[DFT-HSE06] Cd8SeTe7 (P3m1), P substituting for Te (site 1 of 7), 1 in 21: substitutional energy = 2.10 eV
[r2SCAN+D3(BJ)-ATM+SOC] Zr₂PdAl₃ (No. 194), substitutional Au impurity at the Pd site (AuPd), 1 in 6: substitutional energy = 0.20 eV
[MACE-MPA-0 (machine-learned potential)] Ca2Sc2Sb2P (I4/mmm), neutral Sc vacancy, 35-atom cell, from the pure elements: E_form = 1.39 eV
[DFT (LDA)] SrHI (strontium hydride iodide), substitutional S impurity at the I site (SI) in a sheet, 1 in 8 (remark: doubtful: it includes the strain energy of another functional's geometry): substitutional energy = 2.14 eV
[DFT (LDA)] Mo₄Cr(110) surface (No. 87), 14.6 Å film (remark: doubtful: it includes the strain energy of another functional's geometry): surface energy per unit area = 3.54 J m-2
[DFT-PBEsol] Sn₂GeSi₃N₈ (No. 9): electron effective mass = 0.36 mₑ
[DFT-PBEsol] La₂Pd₃Pt₉Sb₂ (No. 139): cell volume per atom = 17.1 A^3/atom
[BEEF-vdW] Hf₃Pb (No. 221): density of states within about 0.4 eV of the Fermi energy = 1.085 states/eV per atom, Hill-averaged shear modulus G_H = 43.16 GPa, Young's modulus E in the Hill approximation = 113.8 GPa, elastic modulus C11 = 129.4 GPa, elastic modulus C12 = 92.47 GPa, elastic modulus C44 = 75.26 GPa
[DFT-r2SCAN] KOsF₆ (potassium hexafluoroosmate(V)) (No. 148), (11-20) surface, 3.8 Å film: computed band-gap energy = 2.09 eV
[DFT-PBEsol] Cs₂PbF₆(10-10) surface (No. 164), 11.1 Å film: ionization potential = 7.51 eV
[DFT-PBEsol] AgGa6 (P4/mmm), neutral Ga vacancy (12-fold site), 28-atom cell, Ga-rich: E_form = 0.32 eV
[PET-OMat-S (machine-learned potential)] Y₂ScCu₃ (No. 123), neutral vacancy on the Y sublattice (VY), 24-atom cell, from the pure elements: E_form = 2.01 eV